Relaxed structures from a DFT study of P substituting for Si at the coincidence interface of C54 TiSi2(001) with two sheets of graphene

They can include metastable forms and reference structures, such as a clean host or a free molecule. Learned potentials proposed many of the starting structures, and made any amorphous part.

A slab (C48PSi41Ti21), relaxed in r2SCAN+rVV10 with the first 33 atoms held:
111
Lattice="7.103 4.1253 0 -7.1453 4.1253 0 0 0 32.85" pbc="T T F"
C 0.373 1.12 9.804
C -0.817 1.809 9.791
C 1.558 1.809 9.846
C -0.826 3.184 9.804
C 1.55 3.184 9.85
C 3.924 3.184 9.816
C -2.015 3.872 9.819
C 0.36 3.873 9.82
C 2.735 3.872 9.849
C 5.109 3.873 9.774
C -2.023 5.246 9.799
C 0.351 5.247 9.805
C 5.1 5.247 9.793
C -3.213 5.934 9.832
C -0.837 5.934 9.768
C -0.845 7.309 9.757
C 0.34 7.997 9.791
C -3.199 3.184 9.867
C -4.39 3.873 9.879
C -4.398 5.246 9.863
C 2.726 5.246 9.866
C 1.536 5.935 9.852
C 3.912 5.934 9.851
C 1.527 7.309 9.851
Ti 0.351 2.51 13.166
Si -1.908 3.836 13.214
Si 2.838 3.839 13.213
Si -4.543 5.298 13.215
Si 0.211 5.307 13.21
Si 4.976 5.291 13.208
Ti -2.051 6.631 13.166
Ti 2.7 6.632 13.16
Si 0.426 7.975 13.204
C 0.374 1.109 6.485
C -2.009 2.483 6.489
C 0.366 2.483 6.489
C 2.74 2.483 6.502
C -3.199 3.172 6.504
C -0.824 3.172 6.484
C 1.551 3.172 6.499
C 3.925 3.172 6.49
C -5.582 4.546 6.499
C -3.207 4.546 6.501
C -0.832 4.546 6.48
C 1.542 4.546 6.498
C 3.917 4.546 6.492
C 6.292 4.546 6.472
C -4.397 5.235 6.505
C -2.022 5.235 6.483
C 0.353 5.235 6.484
C 2.728 5.235 6.504
C 5.102 5.235 6.481
C -2.03 6.609 6.476
C 0.344 6.609 6.481
C 2.719 6.609 6.508
C -0.845 7.297 6.469
C 1.53 7.297 6.499
Si 1.556 1.845 15.323
Si -0.859 3.173 15.323
Si 3.89 3.174 15.323
Ti -3.225 4.571 15.273
Ti 1.525 4.573 15.279
Ti 6.274 4.57 15.286
Si -0.841 5.967 15.324
Si 3.91 5.966 15.315
Si 1.491 7.302 15.316
Si -0.802 1.827 17.447
Si -3.26 3.188 17.436
Ti -5.604 4.573 17.441
Ti -0.852 4.57 17.447
Ti 3.897 4.571 17.439
Si -3.197 5.954 17.448
Si 1.552 5.959 17.449
Si 1.492 3.191 17.455
Si -0.898 7.31 17.453
Si 0.325 1.123 19.567
Ti -2.03 2.517 19.555
Ti 2.723 2.51 19.574
Si -4.378 3.908 19.552
Si 0.368 3.906 19.585
Si 5.12 3.899 19.556
Si -2.08 5.236 19.571
Si 2.674 5.227 19.56
Ti 0.324 6.629 19.583
Ti 2.679 6.633 21.649
Ti 0.331 2.505 21.702
Si -1.99 3.913 21.704
Si 2.749 3.92 21.728
Si -4.437 5.222 21.695
Si 5.028 5.23 21.669
Ti -2.043 6.636 21.687
Si 0.324 8.033 21.694
Si 0.292 5.237 21.755
Si -3.134 1.973 23.688
Si 1.597 1.879 23.797
Si -5.558 3.259 23.756
Ti 6.252 4.593 23.836
Si -0.872 3.127 23.877
Si 3.934 3.086 23.871
Ti -3.206 4.599 23.898
Ti 1.538 4.586 23.937
Si -0.922 5.99 23.91
Si 3.659 4.738 25.561
Si 0.704 6.326 25.742
Si 1.309 2.998 25.923
Ti -5.611 4.606 25.9
Ti -1.03 4.433 25.986
Si -0.745 1.78 26.192
Ti 5.688 3.42 26.228
P -3.368 3.676 26.27
Si -3.373 5.941 26.316

A slab (C48PSi41Ti21), relaxed in r2SCAN+rVV10 with the first 33 atoms held:
111
Lattice="7.103 4.1253 0 -7.1453 4.1253 0 0 0 32.85" pbc="T T F"
C 0.373 1.12 9.804
C -0.817 1.809 9.791
C 1.558 1.809 9.846
C -0.826 3.184 9.804
C 1.55 3.184 9.85
C 3.924 3.184 9.816
C -2.015 3.872 9.819
C 0.36 3.873 9.82
C 2.735 3.872 9.849
C 5.109 3.873 9.774
C -2.023 5.246 9.799
C 0.351 5.247 9.805
C 5.1 5.247 9.793
C -3.213 5.934 9.832
C -0.837 5.934 9.768
C -0.845 7.309 9.757
C 0.34 7.997 9.791
C -3.199 3.184 9.867
C -4.39 3.873 9.879
C -4.398 5.246 9.863
C 2.726 5.246 9.866
C 1.536 5.935 9.852
C 3.912 5.934 9.851
C 1.527 7.309 9.851
Ti 0.351 2.51 13.166
Si -1.908 3.836 13.214
Si 2.838 3.839 13.213
Si -4.543 5.298 13.215
Si 0.211 5.307 13.21
Si 4.976 5.291 13.208
Ti -2.051 6.631 13.166
Ti 2.7 6.632 13.16
Si 0.426 7.975 13.204
C -0.878 0.541 6.474
C -2.068 1.23 6.484
C 0.307 1.23 6.486
C -4.451 2.604 6.51
C -2.076 2.604 6.492
C 0.299 2.604 6.49
C 2.673 2.604 6.503
C -5.641 3.292 6.5
C -3.266 3.292 6.506
C -0.891 3.292 6.486
C 1.484 3.292 6.5
C 3.858 3.292 6.491
C -5.649 4.667 6.5
C -3.274 4.667 6.502
C -0.899 4.667 6.481
C 1.475 4.667 6.499
C 3.85 4.667 6.495
C -4.464 5.355 6.506
C -2.089 5.355 6.484
C 0.286 5.355 6.484
C 2.66 5.355 6.506
C -2.097 6.729 6.477
C 0.277 6.729 6.481
C -0.912 7.418 6.47
Si 1.555 1.844 15.323
Si -0.86 3.171 15.324
Si 3.891 3.172 15.322
Ti -3.225 4.57 15.273
Ti 1.524 4.57 15.279
Ti 6.273 4.569 15.288
Si -0.842 5.966 15.323
Si 3.909 5.965 15.314
Si 1.492 7.302 15.314
Si -3.256 3.185 17.438
Ti -5.601 4.572 17.441
Ti -0.848 4.567 17.446
Ti 3.9 4.57 17.436
Si -3.195 5.952 17.445
Si 1.552 5.957 17.447
Si -0.801 1.826 17.451
Si 1.496 3.189 17.455
Si -0.896 7.31 17.452
Si 0.33 1.124 19.57
Ti -2.032 2.514 19.563
Ti 2.73 2.51 19.572
Si -4.375 3.908 19.553
Si 0.37 3.897 19.584
Si 5.121 3.905 19.554
Si -2.076 5.229 19.564
Si 2.673 5.232 19.552
Ti 0.326 6.628 19.578
Ti 2.683 6.63 21.649
Ti 0.348 2.497 21.712
Si -1.997 3.917 21.715
Si 2.752 3.922 21.72
Si -4.426 5.217 21.697
Si 0.29 5.234 21.729
Si 5.038 5.227 21.683
Ti -2.04 6.632 21.66
Si 0.344 8.025 21.696
Si -3.164 1.984 23.737
Si 1.652 1.898 23.832
Si 3.912 3.141 23.82
Si -5.517 3.286 23.78
Ti 6.291 4.582 23.83
Si -0.855 3.117 23.856
Ti -3.188 4.641 23.942
Ti 1.501 4.611 23.896
Si -0.883 5.99 23.863
Si 3.482 4.707 25.628
Si 0.698 6.375 25.737
Si 1.196 3.03 25.909
Ti -0.969 4.415 25.956
Ti -5.57 4.634 25.989
Si -0.921 1.732 26.102
Si -3.337 3.116 26.082
Ti 5.448 3.179 26.069
P -3.226 5.372 26.503

A slab (C48PSi41Ti21), relaxed in r2SCAN+rVV10 with the first 33 atoms held:
111
Lattice="7.103 4.1253 0 -7.1453 4.1253 0 0 0 32.85" pbc="T T F"
C 0.373 1.12 9.804
C -0.817 1.809 9.791
C 1.558 1.809 9.846
C -0.826 3.184 9.804
C 1.55 3.184 9.85
C 3.924 3.184 9.816
C -2.015 3.872 9.819
C 0.36 3.873 9.82
C 2.735 3.872 9.849
C 5.109 3.873 9.774
C -2.023 5.246 9.799
C 0.351 5.247 9.805
C 5.1 5.247 9.793
C -3.213 5.934 9.832
C -0.837 5.934 9.768
C -0.845 7.309 9.757
C 0.34 7.997 9.791
C -3.199 3.184 9.867
C -4.39 3.873 9.879
C -4.398 5.246 9.863
C 2.726 5.246 9.866
C 1.536 5.935 9.852
C 3.912 5.934 9.851
C 1.527 7.309 9.851
Ti 0.351 2.51 13.166
Si -1.908 3.836 13.214
Si 2.838 3.839 13.213
Si -4.543 5.298 13.215
Si 0.211 5.307 13.21
Si 4.976 5.291 13.208
Ti -2.051 6.631 13.166
Ti 2.7 6.632 13.16
Si 0.426 7.975 13.204
C -0.866 0.5 6.474
C -2.056 1.189 6.484
C 0.319 1.189 6.486
C -4.439 2.563 6.509
C -2.064 2.563 6.491
C 0.311 2.563 6.49
C 2.685 2.563 6.502
C -5.629 3.251 6.499
C -3.254 3.251 6.505
C -0.879 3.251 6.486
C 1.496 3.251 6.5
C 3.87 3.251 6.491
C -5.637 4.625 6.499
C -3.262 4.625 6.502
C -0.887 4.625 6.481
C 1.487 4.625 6.499
C 3.862 4.625 6.494
C -4.452 5.314 6.506
C -2.077 5.314 6.485
C 0.298 5.314 6.485
C 2.672 5.314 6.505
C -2.085 6.688 6.478
C 0.289 6.688 6.481
C -0.9 7.376 6.471
Si 1.555 1.844 15.322
Si -0.859 3.172 15.323
Si 3.891 3.175 15.323
Ti -3.224 4.57 15.274
Ti 1.524 4.572 15.279
Ti 6.274 4.569 15.284
Si -0.84 5.968 15.324
Si 3.91 5.965 15.315
Si 1.49 7.3 15.316
Si -0.796 1.825 17.444
Si -3.255 3.186 17.436
Ti -5.599 4.571 17.44
Ti -0.849 4.57 17.445
Ti 3.9 4.57 17.443
Si -3.199 5.953 17.446
Si 1.494 3.19 17.453
Si 1.555 5.958 17.451
Si -0.897 7.31 17.453
Si 0.327 1.111 19.563
Ti -2.026 2.508 19.552
Ti 2.724 2.512 19.57
Si -4.378 3.897 19.551
Si 0.371 3.909 19.583
Si 5.126 3.902 19.565
Si -2.071 5.248 19.561
Si 2.673 5.227 19.567
Ti 0.325 6.629 19.584
Ti 0.357 2.492 21.685
Si -2 3.912 21.668
Si 2.767 3.921 21.746
Si -4.434 5.216 21.674
Si 5.035 5.224 21.681
Ti -2.044 6.635 21.693
Ti 2.694 6.627 21.664
Si 0.333 8.027 21.713
Si 0.298 5.245 21.752
Si -0.872 3.184 23.744
Si 1.661 1.869 23.794
Si -3.135 1.985 23.752
Si -5.529 3.231 23.782
Ti -3.193 4.6 23.843
Ti -0.844 0.494 23.879
Si 3.932 3.091 23.916
Ti 1.506 4.555 23.932
Si -0.924 5.995 23.919
Si 3.563 4.761 25.646
Si 0.716 6.288 25.775
Si 1.291 2.934 25.922
Ti -0.975 4.307 25.932
Ti -5.661 4.577 25.922
Si -3.457 3.272 26.092
P -0.683 1.654 26.248
Ti 5.625 3.348 26.2
Si -3.325 5.645 26.339

A slab (C48Si42Ti21), relaxed in r2SCAN+rVV10 with the first 33 atoms held:
111
Lattice="7.103 4.1253 0 -7.1453 4.1253 0 0 0 32.85" pbc="T T F"
C 0.373 1.12 9.804
C -0.817 1.809 9.791
C 1.558 1.809 9.846
C -0.826 3.184 9.804
C 1.55 3.184 9.85
C 3.924 3.184 9.816
C -2.015 3.872 9.819
C 0.36 3.873 9.82
C 2.735 3.872 9.849
C 5.109 3.873 9.774
C -2.023 5.246 9.799
C 0.351 5.247 9.805
C 5.1 5.247 9.793
C -3.213 5.934 9.832
C -0.837 5.934 9.768
C -0.845 7.309 9.757
C 0.34 7.997 9.791
C -3.199 3.184 9.867
C -4.39 3.873 9.879
C -4.398 5.246 9.863
C 2.726 5.246 9.866
C 1.536 5.935 9.852
C 3.912 5.934 9.851
C 1.527 7.309 9.851
Ti 0.351 2.51 13.166
Si -1.908 3.836 13.214
Si 2.838 3.839 13.213
Si -4.543 5.298 13.215
Si 0.211 5.307 13.21
Si 4.976 5.291 13.208
Ti -2.051 6.631 13.166
Ti 2.7 6.632 13.16
Si 0.426 7.975 13.204
C -0.803 0.515 6.476
C -1.993 1.204 6.485
C 0.382 1.204 6.489
C -4.376 2.578 6.511
C -2.001 2.578 6.493
C 0.374 2.578 6.493
C 2.749 2.578 6.503
C -5.565 3.266 6.502
C -3.19 3.266 6.507
C -0.816 3.266 6.487
C 1.559 3.266 6.502
C 3.934 3.266 6.491
C -5.574 4.641 6.502
C -3.199 4.641 6.502
C -0.824 4.641 6.483
C 1.551 4.641 6.501
C 3.925 4.64 6.495
C -4.388 5.329 6.507
C -2.014 5.329 6.485
C 0.361 5.329 6.487
C 2.736 5.329 6.507
C -2.022 6.703 6.478
C 0.353 6.703 6.484
C -0.837 7.392 6.472
Si 1.555 1.844 15.323
Si -0.859 3.172 15.323
Si 3.891 3.173 15.323
Ti -3.225 4.57 15.274
Ti 1.524 4.571 15.278
Ti 6.274 4.568 15.286
Si -0.841 5.966 15.324
Si 3.909 5.964 15.315
Si 1.491 7.3 15.316
Si -0.797 1.823 17.448
Si -3.257 3.186 17.436
Ti -5.6 4.572 17.44
Ti -0.849 4.567 17.448
Ti 3.9 4.569 17.441
Si -3.195 5.951 17.446
Si 1.554 5.956 17.45
Si 1.494 3.19 17.455
Si -0.896 7.309 17.453
Si 0.329 1.119 19.568
Ti -2.028 2.512 19.553
Ti 2.727 2.511 19.57
Si -4.375 3.903 19.552
Si 0.372 3.902 19.586
Si 5.125 3.901 19.561
Si -2.074 5.235 19.569
Si 2.675 5.228 19.561
Ti 0.327 6.625 19.583
Ti 0.347 2.499 21.707
Si -1.987 3.906 21.695
Si 2.766 3.918 21.735
Si -4.434 5.219 21.683
Si 0.299 5.235 21.749
Si 5.031 5.229 21.673
Ti -2.038 6.632 21.684
Ti 2.688 6.63 21.655
Si 0.34 8.024 21.698
Si -3.147 1.993 23.734
Si 1.64 1.877 23.814
Si -5.528 3.259 23.784
Ti 6.261 4.591 23.822
Si -0.856 3.127 23.861
Si 3.935 3.097 23.885
Ti -3.189 4.61 23.868
Ti 1.535 4.58 23.918
Si -0.88 5.994 23.899
Si 3.601 4.747 25.64
Si 0.807 6.301 25.77
Si 1.265 2.996 25.902
Ti -0.961 4.431 25.973
Ti -5.649 4.605 25.966
Si -0.891 1.763 26.125
Si -3.372 3.245 26.079
Ti 5.65 3.286 26.135
Si -3.328 5.635 26.36
